| Formula | Space group | Case | Theory | Remark | Result |
|---|---|---|---|---|---|
| BN | No. 186 | wurtzite structure, in tension along [2-1-10], other stresses relaxed | DFT (r2SCAN) | past the first instability in r2SCAN | stiffness of the softest long-wavelength acoustic wave (at 17.5% tensile strain) -563.4 GPa |
| NiAl | No. 221 | under a constant hydrostatic tension of 2 GPa, in tension along [100], other stresses relaxed, stress and strain counted from the hydrostatic state | DFT (r2SCAN) | past the first instability in r2SCAN | stiffness of the softest long-wavelength acoustic wave (at 40% tensile strain) -4.8 GPa; stiffness of the softest long-wavelength acoustic wave (at 42.5% tensile strain) -9.5 GPa; stiffness of the softest long-wavelength acoustic wave (at 47.5% tensile strain) -21.2 GPa; stiffness of the softest long-wavelength acoustic wave (at 52.5% tensile strain) -34.9 GPa |
| ZnS | No. 186 | wurtzite structure, in tension along [2-1-10], other stresses relaxed | DFT (r2SCAN) | - | stiffness of the softest long-wavelength acoustic wave (at 22.5% tensile strain) 5.5 GPa |
| FeAl | No. 221 | in shear on (110) along [001], other stresses relaxed | DFT (r2SCAN) | a lower, probably false magnetic state was set aside; run without spin, though a magnetic state lies lower at the highest stress | stiffness of the softest long-wavelength acoustic wave (at 14% shear strain) 54.9 GPa |